Calculated properties

| compound | symmetry | case | functional | remark | result |
|---|---|---|---|---|---|
| gas-phase ligand exchange Hf(N(CH3)2)3Cp + BH3 → HfH(N(CH3)2)2Cp + BH2N(CH3)2 | - | - | PW6B95-D3(BJ)//ωB97X-D3(BJ) | not checked against measurements | ΔH of reaction at 298 K -85.1 kJ/mol |
| GaAs (gallium monoarsenide) | F-43m, #216 | Cu_Ga at the Ga core of the vacancy-type Frank partial dislocation, partial with b = 1/3⟨111⟩ bounding a (111) stacking fault, ξ ∥ ⟨110⟩, lowest-energy core of those found, 1 defect per 16.0 Å of line length | r2SCAN | this method missed its lab check in Si | Eb to the dislocation (Eb > 0 attractive), EF at midgap, q_core = 0, q_bulk = -2 0.90 eV; binding energy to the dislocation in charge state 0 (positive = attractive) 1.34 eV; binding energy to the dislocation in charge state -1 (positive = attractive) 0.83 eV; binding energy to the dislocation in charge state -2 (positive = attractive) 0.64 eV |
| amorphous In-Ga-Zn oxide (In:Ga:Zn = 3:1:1) | - | In atom (bonded to 5 O; 3.77 Å from the defect) at an O vacancy (charge 0; the missing O was bonded to 3 In; nearest metals In at 1.7 Å, In at 1.9 Å, In at 2.0 Å, In at 3.6 Å and Zn at 3.7 Å) | r2SCAN | not checked against measurements; a learned potential made the glass; with the core hole its sign may differ | initial-state In 1s core-level binding energy shift relative to the In average in the defect-free film 0.05 eV; initial-state ΔBE(In 1s) vs. the same atom without the defect 0.03 eV |
| adsorbed C2H4 on Hf/N-terminated HfN(100) | - | - | detailed balance with unit sticking on r2SCAN+rVV10//rev-vdW-DF2 | the same calculation in rev-vdW-DF2 missed its lab check on binding energies | log10(k_des/s⁻¹) at 200 °C 0.8; log10(k_des/s⁻¹) at 300 °C 3.5; log10(k_des/s⁻¹) at 400 °C 5.3 |
| Si2H6(ads) → SiH3SiH2(ads) + H(ads) on Ru(0001) at a F precoverage of 11.8 nm⁻² | - | surface cell area 1.02 nm² | harmonic transition-state theory on rev-vdW-DF2 | this method missed its lab check on clean surfaces' barriers; it may split as it lands; the barrier may be too high, as the path starts above the reactants' lowest state; an earlier saddle may be higher | log₁₀ of the forward rate constant kf (s⁻¹) at 200 °C 5.5; log₁₀ of the forward rate constant kf (s⁻¹) at 300 °C 7.0; log₁₀ of the forward rate constant kf (s⁻¹) at 400 °C 8.1 |
| YCoSi2 | Cmcm, #63 | (101) surface orientation, [10-1] transport direction, no grain boundaries, purely diffuse surface scattering | r2SCAN + a Boltzmann size-effect model | not checked against measurements; its bulk resistivity comes from a calculation that missed its lab check | 295 K resistivity of a square nanowire, 5 nm × 5 nm cross-section 33.1 μΩ cm; 295 K resistivity of a square nanowire, 10 nm × 10 nm cross-section 25.2 μΩ cm; 295 K resistivity of a square nanowire, 20 nm × 20 nm cross-section 21.4 μΩ cm |
| hydroxylated α-Al2O3(0001) surface with 15.3 bridging OH groups per nm² | - | C atom (in a molecule with no bond to the surface; bonded to 3 C and Ru; one of 3 alike) of intact adsorbed (2,4-dimethylpentadienyl)(ethylcyclopentadienyl)ruthenium, areal coverage of 0.73 per square nanometer | r2SCAN ΔSCF on r2SCAN+rVV10 geometries | not checked against measurements | core-level C 1s binding-energy shift (relative to C bonded to 3 C and Ru in gaseous Ru(EtCp)(dmpd), a mean over 3 such atoms) -0.78 eV; initial-state part of the C 1s shift (relative to C bonded to 3 C and Ru in gaseous Ru(EtCp)(dmpd), a mean over 3 such atoms) -0.13 eV; final-state (screening) part of the C 1s shift (relative to C bonded to 3 C and Ru in gaseous Ru(EtCp)(dmpd), a mean over 3 such atoms) -0.65 eV |
| Zn2SnO4 (P4122) with W on 3.12% of the Zn sites (7.7×10²⁰ cm⁻³) | - | periodic array of neutral dopants, site beside 6 O, at the undoped r2SCAN lattice, site symmetry 2 | r2SCAN | not checked against measurements | mean linear eigenstrain of the cell 0.285 %; lattice strain parallel to c on releasing the cell constraint 0.296 %; lattice strain perpendicular to the c axis upon cell relaxation 0.280 %; Δa/a per unit doping concentration 3.70 Å³; theoretical bandgap shift caused solely by the dopants' lattice strain -0.036 eV |
| gas-phase protolysis Cu(iPr-amd) + HN(CH3)2 → Cu(N(CH3)2) + HiPr-amd | - | HiPr-amd: N,N'-diisopropylacetamidine, iPr-amd: N,N'-diisopropylacetamidinate | transition-state theory with Eckart tunneling on ωB97M-V//ωB97X-D3(BJ) | this method missed its lab check on rates; in ωB97M-V at 300 °C it's limited by the products' separation, so only an upper bound; overstated, as the saddle lies below the reactants; the pair may be trapped as a complex | log10 of the high-pressure-limit rate constant (cm³ molecule⁻¹ s⁻¹) at 100 °C -19.9; log10 of the high-pressure-limit rate constant (cm³ molecule⁻¹ s⁻¹) at 200 °C -17.4; log10 of the high-pressure-limit rate constant (cm³ molecule⁻¹ s⁻¹) at 300 °C -15.8; log10 of the high-pressure-limit rate constant (cm³ molecule⁻¹ s⁻¹) at 400 °C -14.6 |
| C (carbon) | Fd-3m, #227 | pair made of substitutional Mg and substitutional Al, charge 0, spin 1/2, about Cs symmetry, nucleus: C with 3 C at 1.48 to 1.63 Å, 1 Mg at 1.83 Å and 1 Al at 2.23 Å, 3.02 Å from the atom with the most spin, mean of 2 alike | r2SCAN on HSE06 geometries | - | N↑ − N↓ in the atom's Voronoi cell 0.069 electrons |
| hydroxylated anatase TiO2 (001) facet with 4.7 singly coordinated OH groups per nm² | - | C atom (bonded to 2 N, and to Ti of the surface) of intact adsorbed 1,3-dimethylimidazol-2-ylidene, areal coverage of 0.78 per square nanometer | PBEsol ΔSCF on r2SCAN+rVV10 geometries | the real surface's full reconstruction is left out; at best metastable, as a reacted form is lower | C 1s core ionization energy (relative to the vacuum level of the surface with no adsorbate, calibrated using one experimental peak) 291.08 eV |
| Cl-covered GaN(0001) having three Cl atoms for each four uppermost Ga | - | ligand transfer Cl* + Hacac → acac* + HCl, which hands acac to a top Ga atom (originally bonded to 3 N and 2 Cl), 1.05 nm² surface cell | r2SCAN+rVV10 | other bonds change too; the polar slab has an unscreened field | Bader charge of the reacting Cl atom at the transition state -0.36 e; Bader charge of the reacting H atom at the transition state 0.41 e; Bader charge of the reacting O atom at the transition state -1.27 e |
| ScAl | Pm-3m, #221 | solute Co atoms, chemical potentials bounded by the elemental phases or spontaneous vacancy formation, competing compounds not considered | r2SCAN | this method missed its lab check; may not be converged with the cell's size; this route is in doubt | activation energy for Sc-vacancy-mediated diffusion at equilibrium under Sc-rich conditions, referenced to the most stable site 4.49 eV; equilibrium Ea for Sc-vacancy-assisted diffusion from the ground-state site, Al-rich 1.58 eV |
| fluorinated monoclinic ZrO2(-111), with 18.0 F per nm² | - | reaction Zr(CF3COO)* + F* + CF3COOH(g) → Zr(CF3COO)2* + HF(g) at a top Zr atom (originally bonded to 6 F; already out on the surface, 6.4 Å from its lattice site), in a rebuilt form of the surface, 1.33 nm² cell | rev-vdW-DF2//r2SCAN+rVV10 | not checked against measurements; a state may be metastable; the surface has many rebuilt forms, and lower ones may exist; the surface is metastable, as it has a lower form | ΔE of ligand uptake -0.23 eV |
| Mo substituting for Cu at the Σ5 (210)[001] symmetric tilt grain boundary in fcc Cu | - | one Mo atom per 0.14 nm² of boundary, pulled along its normal at 0 K with the lateral lattice held, 30-site bicrystal 3.6 Å across at its narrowest with boundaries 12 Å apart | RPBE | not checked against measurements | theoretical tensile strength change compared with the solute-free boundary 12.7 % |
| hydrogenated amorphous silicon carbonitride (SiCN:H) with 21% H (modelled as Si46N32C26H28) | - | reaction Si-C + H2 → Si-H + H-C of one molecule with one Si-C bond, at one 1.9 Å bond picked for a low product, with the attacked Si bonded to 2 N and 2 C, and the leaving C to 3 Si at angles of 110° and 117° to the bond | r2SCAN+rVV10 | this method missed its lab check on reaction energies; the glass is a bond-switching model; other bonds change too; this glass's gap and easiest reactions may be those of defects | reaction free energy (25 °C, 1 bar of each gas) -0.86 eV; reaction free energy (400 °C, 1 bar of each gas) -0.33 eV; reaction free energy (900 °C, 1 bar of each gas) 0.40 eV |
| a-Ga-Zn-O (cation ratio Ga:Zn = 1:2) | - | Zn atom (bonded to 4 O; 2.44 Å from the defect) at interstitial H (charge -1; as a hydroxyl; nearest metals Zn at 2.4 Å, Ga at 2.6 Å, Zn at 2.6 Å, Ga at 2.6 Å and Zn at 3.0 Å) | r2SCAN | not checked against measurements; a learned potential made the glass; metals trap two of the electrons, and in HSE06 such forms are almost never as stable as charge +1; without the cell's charged background, about 0.2 eV higher per unit of positive charge; with the core hole its sign may differ | initial-state Zn 1s core-level binding energy shift relative to the Zn average in the defect-free film -0.41 eV; initial-state ΔBE(Zn 1s) vs. the same atom without the defect -0.65 eV |
| beta-Si3N4 | P63/m | interstitial Ir, charge -2, spin 1/2, about C3h symmetry, nucleus: Si with 4 N at 1.72 to 1.74 Å, 6.05 Å from the atom with the most spin, mean of 6 alike | HSE06 | this charge is never the stable one; the isotropic part lacks core polarization | smallest-magnitude principal value of the ²⁹Si hyperfine tensor -1.09 MHz; middle principal silicon-29 HFC value by magnitude -1.10 MHz; silicon-29 hyperfine interaction along the principal axis of strongest coupling -1.26 MHz |
| MgZn3Se4 | P-43m, #215 | C substitutional on Mg, alloy with ordered site occupancies | r2SCAN | this charge state isn't settled | Bader charge of the C atom in charge state -2 -0.86 e |
| V_O–Se complex near the a-SiO2/a-InGaZnO4 interface | - | depth in a-InGaZnO4 = 1.3 Å, relative to interface 1 | HSE06 | one site in one model; the passivant doesn't stay bonded at the defect; this method missed its lab check | Fermi contact coupling of 77Se at the atom carrying the most spin, charge state +5 -76.1 MHz |
| individual Nb atom on the (111) surface of Rh | - | - | PBEsol | - | shortest distance to an Rh atom at the transition state of the lowest-barrier hop 2.25 Å; hTS of the easiest hop (zero at the clean surface's outermost atom) 1.73 Å; Bader charge at the saddle point of the lowest-barrier hop 1.01 e; abs(ms) of the adatom from Hirshfeld partitioning, saddle point of the lowest-barrier hop 0.00 μ_B |
| hydrogen interstitial defect in amorphous In-W-Zn oxide of metal composition In:W:Zn = 3:1:2 | - | mean of the values at the individual sites | r2SCAN + transition-state theory | a learned potential made the glass; not checked against measurements; in r2SCAN it would probably ionise first at some sites | log10 of the hop rate (s⁻¹) for the lowest-barrier H jump between metal atoms, charge state -1, 100 °C 1.1; log10 of the hop rate (s⁻¹) for the lowest-barrier H jump between metal atoms, charge state -1, 250 °C 4.5; log10 of the hop rate (s⁻¹) for the lowest-barrier H jump between metal atoms, charge state -1, 400 °C 6.4 |
| bare Al(111) | - | band of the skeletal bend at N bonded to Al, two C and Hf (mixed with the rock of CH3 bonded to N; the higher in wavenumber of 2 such; one mode per cell) at the reacting site after the step Hf(NMe2)4 → Hf(NMe2)3* + NMe2*, 1.1 nm² cell | r2SCAN+rVV10 | not checked against measurements; the product may have lower forms | integrated IR absorption intensity per cell, polarised along the surface normal 0.5 km/mol |
| amorphous form of Ga2O3 | - | O atom (bonded to 3 Ga; 2.99 Å from the defect) at an O vacancy holding two H (charge 0; as two H on metals; the missing O was bonded to 3 Ga; nearest metals Ga at 1.8 Å, Ga at 1.9 Å, Ga at 2.0 Å, Ga at 2.8 Å and Ga at 3.2 Å) | LAK on r2SCAN geometries | such values missed their lab check; a learned potential made the glass | electric quadrupole coupling constant C_Q of the O-17 nucleus 5.20 MHz |
| Si(110) with a single hydrogen atom chemisorbed on each first-layer silicon atom | - | etch step (*Si)(*SiH)SiBr2 + HBr(g) → (*SiH)SiBr3 + *SiH (HBr breaking the Si-Si back bond; once the site has reacted with 1 HBr), 1.25 nm² surface cell | HSE06-D3(BJ)//r2SCAN+rVV10 | not checked against measurements | pre-reaction adsorption energy (negative = favorable) -0.31 eV; energy of the product state with respect to the non-interacting reactants -1.98 eV |
| Hf0.5Zr0.5O2:(La,Ta) in the polar Pca2₁ phase, on 6.25% and 6.25% of cation sites respectively | - | (001) layer, -2% biaxial strain, one quasi-random Hf14Zr14La2Ta2O64 structure, lowest polarization-inversion path found with no constraint on the path, 32 formula units | PBEsol | not checked against measurements | polarisation switching barrier 25.7 meV per formula unit |
| HfSiO4 (hafnium(IV) silicate) | I41/amd, #141 | Ge substitutional on Hf, total magnetic moment 1 μB for q = -1 and 0 μB for q = -2 | HSE06 | one charge is never the lowest (negative U); such barriers missed their lab check, and real ones can be far lower | classical electron capture barrier at charge -1 from the configuration coordinate diagram 0.57 eV; Marcus barrier for electron capture in charge state -1 0.71 eV; classical hole capture barrier at charge -2 from the configuration coordinate diagram 2.28 eV; Marcus barrier for hole capture in charge state -2 1.10 eV |
| P63mc phase of AlN incorporating 3.0×10²¹ Se atoms per cm³ in place of 6.25% of its N atoms | - | without spin-orbit coupling, periodic arrangement of neutral dopant atoms, undoped bulk r2SCAN cell dimensions | HSE06 on r2SCAN geometries | not checked against measurements; the structure may be peculiar to so small a cell | magnetic moment per impurity atom 1 μ_B; spin magnetic moment at the Se site 0.00 μ_B; magnetic moment on the atoms neighboring Se 0.23 μ_B |
| C-type yttrium sesquioxide | - | pair made of interstitial H and interstitial H, charge -1, spin 1/2, about C3 symmetry, nucleus: Y with 6 O at 2.27 to 2.31 Å, 4.36 Å from the atom with the most spin, mean of 3 alike | r2SCAN on HSE06 geometries | this charge is never the stable one | N↑ − N↓ in the atom's Voronoi cell 0.002 electrons |
| crystalline BP (F-43m) containing 3.12 Mg_B impurities per hundred B sites (1.3×10²¹ cm⁻³) | - | without spin-orbit coupling, periodic arrangement of neutral dopant atoms, undoped bulk r2SCAN cell dimensions | HSE06 on r2SCAN geometries | not checked against measurements; its carriers are neither clearly free nor bound | normalized valence-band group velocity (to the undoped band), corrected for dopant-superlattice folding, at the one-hole-per-dopant level 0.83; spectral weight retained by the unfolded valence band at the level one hole per dopant would reach 52 %; magnesium share of the valence band at the level one hole per dopant would reach 3.4 %; share of the band on the replaced atom before doping, valence band, at the level that one hole per dopant would reach 1.4 % |
| hydrogenated amorphous silicon, with 10% H (modelled as H12Si108) | - | reaction Si-H + H2S → Si-SH + H2 of one molecule with one Si-H bond, at one 1.5 Å bond picked for a low product, with the attacked Si bonded to 1 H and 3 Si, and the leaving H to 1 Si | PBE0-D3(BJ) on r2SCAN+rVV10 geometries | a learned potential made the glass | theoretical zone-center band gap of the bare supercell before adding the molecule 2.23 eV; theoretical HOMO–LUMO gap of the reactant-complex cell at Γ 2.15 eV; theoretical electronic gap of the cell at k = 0 in the transition state (TS) 2.20 eV; theoretical cell bandgap at the Γ point after the reaction 2.21 eV |
| added bromine atom in amorphous Ru50Ta50 | - | in one cell, at the highest saddle of the easiest endless path, with nearby atoms Ru 2.36, Ru 2.42, Ta 2.54, Ta 2.54, Ta 2.61, Ta 2.64 Å away, without zero-point energy | RPBE on rescaled r2SCAN geometries | not checked against measurements; a site's energy may be too low, if the glass itself settled; for H in metallic glasses such barriers are mostly above the measured ones; a learned potential made the glass | activation energy for diffusion Qd 2.83 eV |